Computed values

formula, symmetry, case, functional, result
lanthanum palladium germanide (LaPdGe3), I4mm, -, PBE, cell volume per atom 21 A^3/atom
cesium iron oxide (CsFeO4), P-1, -, r2SCAN+U, calculated density 3.62 g/cm^3; energy relative to competing phases 66 meV/atom
lead hafnium oxide (PbHfO3), R-3, -, PBE, E_f -2.5 eV per atom
La2Cd9Bi9, Cm, -, r²SCAN, net spin moment 0.0 μ_B/atom
CsK2Bi intermetallic, Fm-3m, start: HSE06, GW (G₀W₀@HSE06), calculated E_gap 1.6 eV
B2GaO6Ta, R-3, -, r²SCAN, cell volume per atom 12 A^3/atom
Pb7As6O21Cl2, P63/m, -, r2SCAN+rVV10, E_f -1.4 eV per atom
nickel aluminum silicide (Ni2AlSi), P2_1, -, r²SCAN, calculated density 6.25 g/cm^3; energy relative to competing phases 4 meV/atom; E_coh per atom 4.96 eV per atom; density of states at the Fermi energy 0.36 per eV per atom